Computed values

| formula | space group | case | theory | low-frequency dielectric constant used as input to AMSET | effective polar optical phonon energy ħω_po [meV] |
|---|---|---|---|---|---|
| ScHI2 | R3m | temperature: 300, carriers: holes, doping: 19 | phonons at Γ and the response to a field (r²SCAN+D4) | 10.1 | 42 |
| GeSeS | Cc | temperature: 300, bands: hse06, carriers: holes, doping: 19 | phonons at Γ and the response to a field (r²SCAN) | 8.6 | 27 |
| CuBe2BS4 | Pmn2_1 | temperature: 300, bands: hse06, carriers: holes, doping: 19 | phonons at Γ and the response to a field (r²SCAN) | 7.8 | 74 |
| TlNbCl6 | R-3 | temperature: 300, bands: hse06, carriers: holes, doping: 19 | phonons at Γ and the response to a field (r²SCAN+rVV10) | 23.1 | 12 |
| Li2Mg2Se3 | R-3m | temperature: 300, bands: hse06, carriers: holes, doping: 19 | phonons at Γ and the response to a field (r²SCAN+rVV10) | 13.3 | 38 |
| Na3SbS3 | P213 | - | phonons at Γ and the response to a field (r²SCAN) | 11.7 | 27 |
| Ba2Mg2GeN4 | Ibam | temperature: 300, bands: hse06, carriers: electrons, doping: 19 | phonons at Γ and the response to a field (r²SCAN) | 26.5 | 34 |